Computed values

Crystal; Case; Functional; Remark; Base-10 logarithm of the defect diffusivity in cm²/s at 100 °C in the +1 charge state; Base-10 logarithm of the defect diffusivity in cm²/s at 200 °C in the +1 charge state; Base-10 logarithm of the defect diffusivity in cm²/s at 300 °C in the +1 charge state; Base-10 logarithm of the defect diffusivity in cm²/s at 400 °C in the +1 charge state
hydrogen interstitial in low-density a-InGaZnO4 with a density of 5.53 g cm⁻³; 168-atom sample no. 4; HSE06 (relaxed in HSE06) + transition-state theory with r²SCAN prefactors; "a learned potential made the glass; the activation energy is too high, to judge by measurements; corrected for the glass's own relaxation"; -18.6; -15.1; -12.8; -11.2